DFT results

Compound	Space group	System	Theory	Result
CrGeTe3	-	Fe_{Cr} in a sheet, 1 of 6 replaced	GGA-PBEsol	ionisation energy 4.86 eV
RuNiSi4	C2/m	(100) surface, 18.6 Å film	GGA-PBEsol	mean nearest-neighbour distance 2.320 Å; height difference between the highest and lowest nuclei in the film 16.95 Å; shortest interatomic distance d_min 2.270 Å